First-principles data

We ran r²SCAN on AlBa4O8Sb [Cmmm] (600 K) and found that its median phonon MFP for thermal transport is 21 nm, its median vg of heat-carrying phonons is 2.6 km s⁻¹ and its thermal-conductivity-weighted median phonon lifetime is 5.6 ps.
We ran r2SCAN+SOC on holes in the valence band of NdOPZn [R-3m] and found that its Seebeck coefficient S at T = 600 K and doping concentration 1e+18 cm⁻³ is 598 μV/K, its Seebeck coefficient S at T = 600 K and doping concentration 1e+19 cm⁻³ is 401 μV/K, its Seebeck coefficient S at T = 600 K and doping concentration 1e+20 cm⁻³ is 209 μV/K and its Seebeck coefficient S at T = 600 K and doping concentration 1e+21 cm⁻³ is 45 μV/K.
We ran r2SCAN+SOC on holes in the valence band of lanthanum indate (LaInO3) [P63/mmc] and found that its Seebeck coefficient S at T = 600 K and doping concentration 1e+18 cm⁻³ is 874 μV/K, its Seebeck coefficient S at T = 600 K and doping concentration 1e+19 cm⁻³ is 675 μV/K, its Seebeck coefficient S at T = 600 K and doping concentration 1e+20 cm⁻³ is 477 μV/K and its Seebeck coefficient S at T = 600 K and doping concentration 1e+21 cm⁻³ is 278 μV/K.
We ran r²SCAN on LaFeN2 [P3121] (at 300 K) and found that its median phonon MFP for thermal transport is 93 nm, its median vg of heat-carrying phonons is 3.0 km s⁻¹ and its thermal-conductivity-weighted median phonon lifetime is 31 ps.
When BeAs2 [P21/c] is calculated with r²SCAN, the 1D u_rms(Be) at 0 K is 0.066 angstrom and the 1D u_rms(As) at 0 K is 0.039 angstrom.
We ran r2SCAN+SOC on AgAlSnTe4 [I-4] (remark: The undoped crystal's own electrons and holes change the coefficient by 10 μV/K or more up to 10¹⁹ per cm³ at 900 K, and the second set's often at heavier doping and lower temperature too. Those values hang on the gap, and on giving electrons and holes the same relaxation time. r2SCAN usually makes a gap too narrow. HSE06 gives these bands a gap of 0.96 eV) and found that its intrinsic charge-carrier density (ni, 300 K) is 6.7e+13 cm⁻³, its intrinsic charge-carrier density (ni, 600 K) is 7.4e+16 cm⁻³ and its intrinsic charge-carrier density (ni, 900 K) is 1.2e+18 cm⁻³.
We ran HSE06+SOC on electrons as charge carriers in H2Li2Pt [Immm] and found that its Seebeck coefficient S at T = 900 K and doping concentration 1e+18 cm⁻³ is 15 μV/K, its Seebeck coefficient S at T = 900 K and doping concentration 1e+19 cm⁻³ is 15 μV/K, its Seebeck coefficient S at T = 900 K and doping concentration 1e+20 cm⁻³ is 15 μV/K and its Seebeck coefficient S at T = 900 K and doping concentration 1e+21 cm⁻³ is 13 μV/K.
We ran r²SCAN on GeO5Sr3 [I4cm] and found that its refractive index n⊥ for polarisation normal to c is 1.842 and its refractive index for light polarized along the c axis is 1.859.
We ran r²SCAN on Be2F5Rb [C2] (remark: signs depend on the cell's orientation) and found that its e14 coefficient is -0.03 C/m², its e16 coefficient is 0.09 C/m², its e21 coefficient is 0.05 C/m², its e22 coefficient is 0.13 C/m², its e23 coefficient is 0.04 C/m² and its e25 coefficient is -0.06 C/m².
We ran r²SCAN on FO3Ra2Sc [I4mm] (300 K) and found that its lattice thermal conductivity is 4.4 W/m·K, its isotopically pure lattice thermal conductivity is 4.4 W/m·K, its lattice thermal conductivity including grain-boundary scattering (100 nm grains) is 2.8 W/m·K, its phonon thermal diffusivity Dph is 2.1 mm²/s, its isochoric heat capacity per unit volume is 2.05 MJ/(m³ K) and its heat-capacity-weighted phonon–phonon linewidth in per cent of frequency is 2.8.
When Ca2O6RuSc [P21/c] is calculated with r2SCAN and HSE06, the band center of the strongest IR absorption is 530 cm-1, the integrated molar absorption coefficient of the strongest IR band is 1801 km/mol, the total infrared intensity is 14514 km/mol and the highest longitudinal-optic (LO) polar mode frequency is 770 cm-1.
We ran r²SCAN on CaSi2B2O8 [P-1] (at 600 K) and found that its a-axis phonon thermal conductivity κph is 3.1 W/m·K, its lattice contribution to the b-axis thermal conductivity is 2.9 W/m·K and its phonon thermal conductivity parallel to c is 3.0 W/m·K.
We ran HSE06+SOC on electrons in Ta3Ga2 [P4/mbm] and found that its Seebeck coefficient S at T = 900 K and doping concentration 1e+18 cm⁻³ is 21 μV/K, its Seebeck coefficient S at T = 900 K and doping concentration 1e+19 cm⁻³ is 21 μV/K, its Seebeck coefficient S at T = 900 K and doping concentration 1e+20 cm⁻³ is 21 μV/K and its Seebeck coefficient S at T = 900 K and doping concentration 1e+21 cm⁻³ is 22 μV/K.
When Bi2Se4Sn [R-3m] is calculated with r2SCAN+SOC (remark: The undoped crystal's own electrons and holes change the coefficient by 10 μV/K or more up to 10¹⁹ per cm³ at 300 K, up to 10²⁰ at 600 K and up to 10²⁰ at 900 K, and the second set's often at heavier doping and lower temperature too. Those values hang on the gap, and on giving electrons and holes the same relaxation time. r2SCAN usually makes a gap too narrow. HSE06 gives these bands a gap of 0.20 eV), the intrinsic σ/τ along the a axis at 300 K is 0.28 ×10¹⁸ per Ω m s, the intrinsic σ/τ along the a axis at 600 K is 2.1 ×10¹⁸ per Ω m s, the intrinsic σ/τ along the a axis at 900 K is 5.1 ×10¹⁸ per Ω m s, the undoped conductivity σ along lattice vector c divided by scattering time τ at 300 K is 0.16 ×10¹⁸ per Ω m s, the undoped conductivity σ along lattice vector c divided by scattering time τ at 600 K is 1.0 ×10¹⁸ per Ω m s and the undoped conductivity σ along lattice vector c divided by scattering time τ at 900 K is 2.4 ×10¹⁸ per Ω m s.
When ZnCo4O8 [C2/m] (at 600 K) is calculated with r2SCAN+U, the ω at 50% κph accumulation is 176 cm-1 and the ω at 90% κph accumulation is 377 cm-1.
When Cr3Mg2S8Ti [R-3m] (300 K) is calculated with r²SCAN, the lattice thermal conductivity is 13 W/m·K, the isotopically pure lattice thermal conductivity is 13 W/m·K, the lattice thermal conductivity including grain-boundary scattering (100 nm grains) is 6.2 W/m·K, the phonon thermal diffusivity Dph is 6.8 mm²/s, the isochoric heat capacity per unit volume is 1.90 MJ/(m³ K) and the heat-capacity-weighted phonon–phonon linewidth in per cent of frequency is 0.74.
When ordered Mg0.5Cd0.5GeAs2 [I-4] is calculated with r2SCAN and r2SCAN+rVV10 (remark: signs depend on the cell's orientation), the ionic Pockels coefficient r63 is 0.89 pm/V, the ionic Pockels coefficient r41 is 0.81 pm/V, the ionic Pockels coefficient r13 is 0.00 pm/V and the ionic Pockels coefficient r51 is -0.01 pm/V.
When electrons in NaCa2Si3O8(OH) [P-1] is calculated with r2SCAN+SOC, the largest ratio of power factor to scattering time at 300 K is 2.9 ×10¹⁰ W/(m K² s), the largest ratio of power factor to scattering time at 600 K is 8.0 ×10¹⁰ W/(m K² s) and the largest ratio of power factor to scattering time at 900 K is 14 ×10¹⁰ W/(m K² s).
We ran r²SCAN on huntite-type neodymium gallium borate (300 K) and found that its cubic anharmonic force as a percentage of the harmonic force at classical thermal displacements is 13, its % of heat-carrying phonon scattering from 4ph processes is 16 and its percentage of lattice thermal conductivity from wave-like tunnelling is 10.
When holes in Ca3Ga4O9 [Cmm2] is calculated with HSE06+SOC (remark: The holes are so heavy that they may hop rather than move in bands, which the calculation assumes), the Seebeck coefficient S at T = 300 K and doping concentration 1e+18 cm⁻³ is 649 μV/K, the Seebeck coefficient S at T = 300 K and doping concentration 1e+19 cm⁻³ is 450 μV/K, the Seebeck coefficient S at T = 300 K and doping concentration 1e+20 cm⁻³ is 252 μV/K and the Seebeck coefficient S at T = 300 K and doping concentration 1e+21 cm⁻³ is 50 μV/K.
When chalcopyrite AgGaSe2 [I-42d] is calculated with r2SCAN+SOC (remark: The undoped crystal's own electrons and holes change the coefficient by 10 μV/K or more up to 10¹⁸ per cm³ at 900 K, and the second set's often at heavier doping and lower temperature too. Those values hang on the gap, and on giving electrons and holes the same relaxation time. r2SCAN usually makes a gap too narrow. HSE06 gives these bands a gap of 1.41 eV), the undoped a-axis Seebeck coefficient at 600 K is -534 μV/K, the undoped a-axis Seebeck coefficient at 900 K is -363 μV/K, the undoped thermopower at 600 K with ∇T along c is -502 μV/K and the undoped thermopower at 900 K with ∇T along c is -368 μV/K.
We ran r2SCAN+SOC on electrons as charge carriers in AsBO5Pb [P31] and found that its Seebeck coefficient S at T = 900 K and doping concentration 1e+18 cm⁻³ is -709 μV/K, its Seebeck coefficient S at T = 900 K and doping concentration 1e+19 cm⁻³ is -511 μV/K, its Seebeck coefficient S at T = 900 K and doping concentration 1e+20 cm⁻³ is -314 μV/K and its Seebeck coefficient S at T = 900 K and doping concentration 1e+21 cm⁻³ is -126 μV/K.
When wurtzite InSb [P63mc] (at 300 K) is calculated with r2SCAN+rVV10, the ω at 50% κph accumulation is 33 cm-1 and the ω at 90% κph accumulation is 74 cm-1.
When AgBiCaF6 [P42nm] is calculated with r²SCAN (remark: has imaginary modes; without LO-TO splitting), the highest-frequency Γ mode without LO–TO splitting is 485 cm-1.
We ran r²SCAN on Cs2I6O18Ti [R-3] and found that its highest phonon frequency ω_max is 863 cm-1, its ⟨ωph⟩ is 323 cm-1, its ΘD from the first moment of the phonon DOS is 620 K, its width of the largest phonon bandgap is 152 cm-1, its zero-point energy is 60.1 meV atom⁻¹ and its constant-volume specific heat capacity at 298 K is 0.388 J g⁻¹ K⁻¹.
We ran r2SCAN+SOC on Be5Hf [P6/mmm] (remark: The undoped crystal's own electrons and holes change the coefficient by 10 μV/K or more up to 10²¹ per cm³ at 300 K, up to 10²¹ at 600 K and up to 10²¹ at 900 K, and the second set's often at heavier doping and lower temperature too. Those values hang on the overlap, and on giving electrons and holes the same relaxation time. HSE06 gives these bands no gap) and found that its undoped a-axis Seebeck coefficient at 300 K is 10 μV/K, its undoped a-axis Seebeck coefficient at 600 K is 15 μV/K, its undoped a-axis Seebeck coefficient at 900 K is 16 μV/K, its undoped thermopower at 300 K with ∇T along c is 10 μV/K, its undoped thermopower at 600 K with ∇T along c is 17 μV/K and its undoped thermopower at 900 K with ∇T along c is 19 μV/K.
We ran HSE06+SOC on Sr3Ga2P4 [C2/c] and found that its intrinsic S at 900 K is 280 μV/K.
We ran HSE on silica (SiO2) [C2/m] and found that its high-frequency dielectric constant is 1.99, its index of refraction (n) is 1.41, its birefringence δ is 0.013, its R (below Eg) is 0.029 and its electronic polarizability is 2.93 Å³ per formula unit. In experiments on SiO2 (amorphous), the refractive index is 1.458 (fibre core). In experiments on SiO2 (quartz (amethyst), P3121), the size of the birefringence is 0.009 (single crystal). In experiments on SiO2 (α-quartz, P3121), the electronic permittivity is 2.4.
We ran r2SCAN+U on Ba3HfMn2O9 [P63/mmc] (300 K) and found that its cubic anharmonic force as a percentage of the harmonic force at classical thermal displacements is 13, its % of heat-carrying phonon scattering from 4ph processes is 5 and its percentage of lattice thermal conductivity from wave-like tunnelling is 7.
When AlCdCuTe3 [Cm] is calculated with r2SCAN+rVV10 and r2SCAN, the k²_max (thickness-shear mode) is 0.1 %, the thin-film piezo coefficient e31f (max.) is 0.08 C/m² and the energy-harvesting figure of merit FOM_max is 0.1 GPa.
We ran r²SCAN on CaY2O4 [Fd-3m] (remark: without LO-TO splitting) and found that its highest-frequency Γ mode without LO–TO splitting is 560 cm-1.
We ran r2SCAN+rVV10 and HSE06 on C20H10CoN12 [P-1] and found that its highest longitudinal-optic (LO) polar mode frequency is 3209 cm-1.